DFT results

According to HSE06 ΔSCF on r2SCAN+rVV10 geometries, an N atom (in a molecule with no bond to the surface; bonded to C and N; accepting an H bond from O) of intact adsorbed 1,2,4-triazole on α-cristobalite SiO₂(101) surface with 2.4 OSi(CH3)3 and 2.4 OH groups per nm² (coverage 0.61 per nm²) (remark: not checked against measurements; one of several forms of this termination) has a core-level N 1s binding-energy shift (relative to N bonded to C and N in gaseous triazole) of -0.93 eV. According to r2SCAN ΔSCF on r2SCAN+rVV10 geometries, an I atom (bonded to 2 In of the surface) of reacted SiH2I2 (split into H2ISi (on O) and I (on In)) on bare (111) surface of cubic bixbyite In₂O₃ (coverage 0.56 per nm²) (remark: not checked against measurements; other products may be lower) has an I 3d5/2 core-electron binding energy shift (ΔCEBE) relative to I bound to Si in an isolated SiH₂I₂ molecule of -2.10 eV, an initial-state contribution to the iodine 3d5/2 chemical shift from iodine bonded to silicon in SiH₂I₂ vapour of -0.39 eV and an I 3d5/2 core-level shift minus its initial-state part, relative to I bonded to Si in gas-phase SiH₂I₂ of -1.71 eV. At the r2SCAN level, a vacancy of N in Si2N2O (space group Cmc21) (charge +3) (remark: such values missed their lab check; metastable, as the same atoms form a lower defect; a lower, rearranged state exists) shows an O 1s EB(defective) − EB(pristine) in the initial-state picture for an atom 2.7 Å from the defect centre of 2.75 eV, an initial-state ΔEB(N 1s), defective minus perfect crystal, for a single atom 2.8 Å from the defect centre (lower signed value of 2 site types there) of 1.90 eV, an initial-state chemical shift of the nitrogen 1s binding energy, referenced to the perfect lattice, for the atom with the higher value of 2 distinct kinds lying 2.8 Å from the centre of the defect of 2.36 eV, an O 1s EB(defective) − EB(pristine) in the initial-state picture for an atom 2.8 Å from the defect centre of 2.27 eV, a N 1s XPS BE shift vs. pristine bulk in the initial-state approximation (single atom 2.9 Å from the defect centre, 4th highest in value of 4 environments at this distance) of 1.75 eV and an initial-state ΔBE(N 1s) w.r.t. perfect crystal (one atom at r = 2.9 Å from defect center, 3rd highest value of 4 site types at this r) of 1.93 eV. At the HSE06-D3(BJ)//r2SCAN+rVV10 level, the etch step (*Si)SiCl3 → *SiCl + SiCl2(g) (SiCl2 leaving; once the site has reacted with 2 HCl) on Si(111), with one Cl on each top Si atom (1.15 nm² cell) (remark: r2SCAN+rVV10 missed its lab check on barriers; includes the strain of a crowded layer) shows an activation energy Ea of 0.54 eV and a reverse barrier from the adsorbed products of 0.41 eV.